Task: estimate the optB88-vdW//r2SCAN+rVV10 result for the reaction N-H* + HfCp(NMe2)3 → N-Hf(C5H5)(NMe2)2* + HNMe2 (HfCp(NMe2)3 = (cyclopentadienyl)tris(dimethylamido)hafnium) on amorphous Si2N2O with 1.7 NH2, 3.4 OH and 3.4 NH per nm² (1.18 nm² cell) (remark: r2SCAN+rVV10 missed its lab check on barriers; a lower path may exist; its edge-sharing tetrahedra may be unusually reactive; one patch of a glass that a learned potential made; the slab has a lower form).
Answer: activation barrier relative to the adsorbed state 0.61 eV and apparent activation energy relative to the separated reactants -0.53 eV

Q: What does HSE06-D3(BJ)//r2SCAN+rVV10 give for the reaction H2(g) + Br* → H* + HBr(g) (exchange with a surface group; the two bonds swap partners) at a surface Si atom on Br-covered Si(001)-2×1 (2.36 nm² cell) (remark: not checked against measurements)?
A: The E_a from the adsorbed state is 1.98 eV, the TS energy vs. separated reactants is 1.93 eV and the E_b,rev referenced to the adsorbed products is 1.31 eV.

Q: What does HSE06-D3(BJ)//r2SCAN+rVV10 give for the reaction CoCp(CO)2 → Co(C5H5)(CO)* + CO (CoCp(CO)2 = dicarbonyl(cyclopentadienyl)cobalt) on amorphous SiO2 with 4.1 OH per nm² (1.45 nm² cell) (remark: r2SCAN+rVV10 missed its lab check on barriers; one patch of a glass that a learned potential made; the slab has a lower form)?
A: The activation barrier relative to the adsorbed state is 2.04 eV and the apparent activation energy relative to the separated reactants is 1.10 eV.

Task: estimate the rev-vdW-DF2//r2SCAN+rVV10 result for the reaction N-H* + Hf(MeCp)2Me2 → N-Hf(MeCp)2Me* + CH4 (Hf(MeCp)2Me2 = dimethylbis(methylcyclopentadienyl)hafnium) on amorphous Si₃N₄, surface groups: 4.3 NH₂/nm² + 4.3 NH/nm² (slab cell with a surface area of 2.33 nm²) (remark: r2SCAN+rVV10 missed its lab check on barriers; its edge-sharing tetrahedra may be unusually reactive; one patch of a glass that a learned potential made; the slab has a lower form).
Answer: activation barrier relative to the adsorbed state 0.98 eV and apparent activation energy relative to the separated reactants 0.23 eV

Task: estimate the optB88-vdW//r2SCAN+rVV10 result for the reaction Ru(EtCp)2 → C14H17Ru* + H* (by C-H scission, on the surface's metal atoms; Ru(EtCp)2 = bis(ethylcyclopentadienyl)ruthenium) at a full inhibitor layer of 1,3-dimethylimidazol-2-ylidene (bound by IMe → C5H7N2* + ½ H2; 3.4 per nm²) on pristine (100) surface of TiN (slab cell with a surface area of 1.78 nm²) (remark: not checked against measurements; its electronic state is in doubt).
Answer: activation barrier relative to the adsorbed state 2.14 eV

Task: estimate the optB88-vdW//r2SCAN+rVV10 result for the reaction OH* + Si(nBu)(OH)3 → C4H11O3Si* + H2O (Si(nBu)(OH)3 = butyltrihydroxysilane) on amorphous Al₂O₃ with 7.2 OH per 100 Å² of surface (slab cell with a surface area of 1.11 nm²) (remark: r2SCAN+rVV10 missed its lab check on barriers; one patch of a glass that a learned potential made; the slab has a lower form).
Answer: activation barrier relative to the adsorbed state 0.77 eV and apparent activation energy relative to the separated reactants -1.34 eV

Task: estimate the HSE06-D3(BJ)//r2SCAN+rVV10 result for the ligand transfer O* + PCl3 → O-PCl2* + Cl*, which hands Cl to a top Hf atom (originally bonded to 6 O) on pristine monoclinic HfO₂(1̄11) (A = 1.31 nm² per surface cell) (remark: not checked against measurements; the ligand ends on another atom).
Answer: E_a from the adsorbed state 0.08 eV, E_TS relative to the separated reactants -1.18 eV, reverse barrier 1.87 eV and overall barrier (largest rise from any state to a later one) 0.08 eV

Task: estimate the r2SCAN+rVV10 result for the etch step (*Si)Ge(OH)3 + H2O(g) → *SiH + Ge(OH)4(g) (H2O breaking the last Ge-Si back bond; once the site has reacted with 2 H2O) on dimerized Si₀.₅Ge₀.₅(100)-(2×1) with all dimer atoms singly capped by hydrogen (Ge center with bond distances of 1.78, 1.79 and 1.80 Å to O and 2.39 Å to Si before reaction, 2.39 Å bond cleaved, 1.22 nm² simulation cell) (remark: this method missed its lab check on barriers; a higher saddle may lie on the way; one random arrangement of the alloy; the saddle covers only part of the step).
Answer: E_a (from the adsorbed state) 1.98 eV and E_TS (relative to separated reactants) 1.49 eV